Simulation summary

| Formula | Symmetry | Case | Theory | Remark | Result |
|---|---|---|---|---|---|
| MgZn2 | C2/c | (001) surface, 4.8 Å film | GGA-PBEsol | - | density of states within about 0.2 eV of the Fermi level 0.450 states/eV per atom |
| TaIrSi (0 0 1) surface | Pnma, #62 | 10.9 Å film | HSE12s | - | density of states within about 0.2 eV of the Fermi level 0.515 states/eV per atom |
| AlGeTe3 | Cmc21 | sheet, 1 layer | vdW-DF2 | - | density of states within about 0.2 eV of the Fermi level 0.446 states/eV per atom |
| BaPdP | P-6m2 | (11-20) surface, 8.3 Å film | r2SCAN+SOC | - | density of states within about 0.2 eV of the Fermi level 0.614 states/eV per atom |
| Pt4Ni5 (1 1 0) surface | C2/m, #12 | 10.0 Å film | HSE | - | density of states within about 0.2 eV of the Fermi level 0.307 states/eV per atom; spin polarisation near the Fermi level -21.50 %; largest spin moment on one atom 1.414 μB |
| WPd12 (0 0 1) surface | Im-3, #204 | 11.0 Å film | rev-vdW-DF2 | - | density of states within about 0.2 eV of the Fermi level 1.141 states/eV per atom |
| Sc4GeTe4 | C2/m | - | r²SCAN | - | density of states within about 0.2 eV of the Fermi level 0.088 states/eV per atom |
| FeCN2 | P63/mmc | - | GGA-PBEsol | not the ground state | density of states within about 0.2 eV of the Fermi level 0.555 states/eV per atom; spin polarisation near the Fermi level -45.97 %; largest spin moment on one atom 3.260 μB |
| Sc2Pt2Ga | - | (100) thin film, about 8 Å thick (on the ordered crystal's own axes), with Al for the outermost Ga | optB88-vdW | - | density of states within about 0.2 eV of the Fermi level 0.786 states/eV per atom |
| NiAl2 | C2/m | (100) surface, 19.2 Å film | LDA | doubtful | density of states within about 0.2 eV of the Fermi level 0.481 states/eV per atom |
| Nb4W3 | - | (0001) thin film, about 13 Å thick ({111} on the underlying cubic axes), with V for the outermost W | HSE | doubtful: the result may owe much to the strain of another method's geometry | density of states within about 0.2 eV of the Fermi level 0.496 states/eV per atom; spin polarisation near the Fermi level 22.33 %; largest spin moment on one atom 2.107 μB |
| AgAl6 (11-20) surface | R-3m, #166 | 7.2 Å film | GGA-PBEsol | - | density of states within about 0.2 eV of the Fermi level 0.411 states/eV per atom |